Simulation summary

According to r2SCAN+rVV10, the W/o-ZrO2/W stack in short circuit ((001)-oriented Pca2_1 film, (110)-oriented metal) (8 cation planes thick, bcc W strained to fit the film, abrupt single-domain model, polarization counted from cubic fluorite, with 1/2 F added for each outermost cation at its top interface, polarized toward the top interface, at the interface that the polarization points away from) (remark: not checked against measurements) has a distance from the film's outermost cations to the electrode's first plane of 2.79 Å, a buckling of the electrode's first plane of 0.24 Å, a Bader charge of the nearer half of the electrode of 3.11 e/nm², a mean Bader charge of the film's outermost O of -1.26 e and a greatest height of the film's O beyond its outermost cations of 1.41 Å.

At the r2SCAN+rVV10 level, a shorted FeCAP made of (001)-oriented Pca21 Hf0.5Zr0.5O2 and (100)-oriented, oxygen-terminated IrO2 electrodes (8 cation planes thick, ordered alloy, rutile IrO2 strained to fit the film, abrupt single-domain model, polarization counted from cubic fluorite, with 1/2 O removed and 1/2 F added for each outermost cation at its top interface, polarized toward the top interface, at the interface that the polarization points toward) (remark: not checked against measurements; an electrode reconstructed; the film became distorted at an interface; the film reconstructed here) shows a distance from the film's outermost cations to the electrode's first plane of 1.39 Å, a buckling of the electrode's first plane of 0.47 Å, a Bader charge of the nearer half of the electrode of -3.88 e/nm², a mean Bader charge of the film's outermost F of -0.74 e, a mean Bader charge of the film's outermost O of -1.16 e and a greatest height of the film's F beyond its outermost cations of 1.22 Å.

At the r2SCAN+rVV10 level, a shorted capacitor of polar (Pca21) ZrO2 (111) between Ru(0001) electrodes (6 cation planes thick, hcp Ru strained to fit the film, abrupt single-domain model, polarization counted from cubic fluorite, with 1 O removed for each outermost cation at its top interface, polarized toward the top interface, at the interface that the polarization points toward) (remark: not checked against measurements) shows a distance from the film's outermost cations to the electrode's first plane of 2.31 Å, a buckling of the electrode's first plane of 0.21 Å and a Bader charge of the nearer half of the electrode of -6.56 e/nm².

At the r2SCAN+rVV10 level, a shorted capacitor of polar (Pca21) Hf0.5Zr0.5O2 (111) between Ru(0001) electrodes (6 cation planes thick, ordered alloy, hcp Ru strained to fit the film, abrupt single-domain model, polarization counted from cubic fluorite, with Zr in place of all the outermost cations at its top interface, polarized toward the top interface, at the interface that the polarization points toward) (remark: not checked against measurements) shows a distance from the film's outermost cations to the electrode's first plane of 2.80 Å, a buckling of the electrode's first plane of 0.15 Å, a Bader charge of the nearer half of the electrode of -0.74 e/nm², a mean Bader charge of the film's outermost O of -1.28 e and a greatest height of the film's O beyond its outermost cations of 0.80 Å.

According to r2SCAN+rVV10, a short-circuited Rh(111)/Hf0.5Zr0.5O2(111)/Rh(111) capacitor with the film in the ferroelectric Pca2_1 phase (6 cation planes thick, ordered alloy, fcc Rh strained to fit the film, abrupt single-domain model, polarization counted from cubic fluorite, with 1/2 O removed and 1/2 F added for each outermost cation at its top interface, polarized toward the top interface, at the interface that the polarization points away from) (remark: not checked against measurements) has a distance from the film's outermost cations to the electrode's first plane of 2.87 Å, a buckling of the electrode's first plane of 0.15 Å, a Bader charge of the nearer half of the electrode of 0.92 e/nm², a mean Bader charge of the film's outermost O of -1.23 e and a greatest height of the film's O beyond its outermost cations of 0.98 Å.

According to r2SCAN+rVV10, (0001)-oriented wurtzite-type AlN between Ru(0001) electrodes at zero bias (8 cation planes thick, hcp Ru strained to fit the film, abrupt single-domain model, with 2/3 N added for each outermost cation at its top interface, polarized toward the top interface, at the interface that the polarization points away from) (remark: not checked against measurements) has a distance from the film's outermost cations to the electrode's first plane of 2.64 Å, a buckling of the electrode's first plane of 0.05 Å, a Bader charge of the nearer half of the electrode of 2.91 e/nm², a mean Bader charge of the film's outermost N of -2.08 e and a greatest height of the film's N beyond its outermost cations of 0.57 Å.

At the r2SCAN+rVV10 level, a tetragonal P4mm PbTiO3(001) ferroelectric capacitor with Cu(001) electrodes under short-circuit boundary conditions (film of 17 cation planes ending in TiO2, fcc Cu taking the film's in-plane lattice, abrupt single-domain model, at the interface with positive polarization bound charge) (remark: not checked against measurements; the electrode is strained by up to 8.7%) shows a distance from the film's outermost cations to the electrode's first plane of 1.99 Å, a buckling of the electrode's first plane of 0.00 Å, a Bader charge of the nearer half of the electrode of 0.84 e/nm², a mean Bader charge of the film's outermost O of -1.24 e and a greatest height of the film's O beyond its outermost cations of -0.04 Å.

At the r2SCAN+rVV10 level, a shorted FeCAP made of (001)-oriented Pca21 Hf0.5Zr0.5O2 and (111)-oriented, titanium-terminated TiN electrodes (8 cation planes thick, ordered alloy, rock-salt TiN strained to fit the film, single domain, polarization counted from cubic fluorite, with Ge in place of all the outermost cations at its top interface, polarized away from the top interface, at the interface that the polarization points away from) (remark: not checked against measurements; an interface reacted; the film became distorted at an interface; the film reconstructed here) shows a distance from the film's outermost cations to the electrode's first plane of 2.48 Å, a buckling of the electrode's first plane of 0.22 Å, a Bader charge of the nearer half of the electrode of 9.99 e/nm², a mean Bader charge of the film's outermost O of -1.27 e and a greatest height of the film's O beyond its outermost cations of 1.47 Å.

According to r2SCAN+rVV10, a shorted FeCAP made of (001)-oriented Pca21 HfO2 and (111)-oriented, titanium-terminated TiN electrodes (8 cation planes thick, rock-salt TiN strained to fit the film, abrupt single-domain model, polarization counted from cubic fluorite, with 1/2 O removed and 1/2 N added for each outermost cation at its top interface, polarized away from the top interface, at the interface that the polarization points toward) (remark: not checked against measurements) has a distance from the film's outermost cations to the electrode's first plane of 2.60 Å, a buckling of the electrode's first plane of 0.25 Å, a Bader charge of the nearer half of the electrode of 4.02 e/nm², a mean Bader charge of the film's outermost O of -1.34 e and a greatest height of the film's O beyond its outermost cations of 1.40 Å.

According to r2SCAN+rVV10, a parallel-plate capacitor of wurtzite-type Al0.67Sc0.33N(0001) with both Mo(110) plates grounded (8 cation planes thick, ordered alloy with zigzag chains of the rarer cation, bcc Mo strained to fit the film, abrupt single-domain model, with 1 N removed and 1 O added for each outermost cation at its top interface, polarized toward the top interface, at the interface that the polarization points away from) (remark: not checked against measurements) has a distance from the film's outermost cations to the electrode's first plane of 2.55 Å, a buckling of the electrode's first plane of 0.29 Å, a Bader charge of the nearer half of the electrode of 3.20 e/nm², a mean Bader charge of the film's outermost N of -2.02 e and a greatest height of the film's N beyond its outermost cations of 0.86 Å.

At the r2SCAN+rVV10 level, a shorted FeCAP made of (001)-oriented Pca21 Hf0.5Zr0.5O2 and (100)-oriented, oxygen-terminated RuO2 electrodes (8 cation planes thick, ordered alloy, rutile RuO2 strained to fit the film, abrupt single-domain model, polarization counted from cubic fluorite, with 1/2 O added and 1/2 H added for each outermost cation at its top interface, polarized toward the top interface, at the interface that the polarization points away from) (remark: not checked against measurements) shows a distance from the film's outermost cations to the electrode's first plane of 1.73 Å, a buckling of the electrode's first plane of 0.31 Å, a Bader charge of the nearer half of the electrode of -0.44 e/nm², a mean Bader charge of the film's outermost O of -1.00 e and a greatest height of the film's O beyond its outermost cations of 1.58 Å.

According to r2SCAN+rVV10, a tetragonal P4mm PbZr0.5Ti0.5O3(001) ferroelectric capacitor with V(001) electrodes under short-circuit boundary conditions (17 cation planes thick, ending in (Zr,Ti)O2, ordered alloy, bcc V strained to fit the film, abrupt single-domain model, at the interface that the polarization points toward) (remark: not checked against measurements; the electrode is strained by up to 5.3%) has a distance from the film's outermost cations to the electrode's first plane of 1.90 Å, a buckling of the electrode's first plane of 0.01 Å, a Bader charge of the nearer half of the electrode of 2.19 e/nm², a mean Bader charge of the film's outermost O of -1.32 e and a greatest height of the film's O beyond its outermost cations of -0.15 Å.

According to r2SCAN+rVV10, a parallel-plate capacitor of wurtzite-type AlN(0001) with both Pt(111) plates grounded (8 cation planes thick, fcc Pt strained to fit the film, single domain, with 1/3 O added for each outermost cation at its top interface, polarized away from the top interface, at the interface that the polarization points toward) (remark: not checked against measurements; an electrode reconstructed; an interface reacted) has a distance from the film's outermost cations to the electrode's first plane of 2.38 Å, a buckling of the electrode's first plane of 0.13 Å, a Bader charge of the nearer half of the electrode of -6.87 e/nm², a mean Bader charge of the film's outermost N of -2.36 e and a greatest height of the film's N beyond its outermost cations of -0.59 Å.

According to r2SCAN+rVV10, a shorted capacitor of wurtzite Al0.67Sc0.33N (0001) between Ti-ended TiN(111) electrodes (8 cation planes thick, ordered alloy with zigzag chains of the rarer cation, rock-salt TiN strained to fit the film, single domain, with 1/3 F added for each outermost cation at its top interface, polarized away from the top interface, at the interface that the polarization points away from) (remark: not checked against measurements; the electrode is strained by up to 5.6%; an interface reacted; the film reconstructed here) has a distance from the film's outermost cations to the electrode's first plane of 2.58 Å, a buckling of the electrode's first plane of 0.12 Å, a Bader charge of the nearer half of the electrode of 11.05 e/nm², a mean Bader charge of the film's outermost F of -0.85 e, a mean Bader charge of the film's outermost N of -2.01 e and a greatest height of the film's F beyond its outermost cations of 1.25 Å.